First-principles data

Task: estimate the r²SCAN+D3(BJ)-ATM result for C6H4Br2O2S (Pc) (+1% biaxial strain in the (001) plane).
Answer: volume 14 Å3/atom

Q: What does PET-MAD-S 1.6 (machine-learned potential) give for Y₂SiCrO₈ (No. 82) (external pressure of 4 GPa)?
A: The volume is 11 Å3/atom.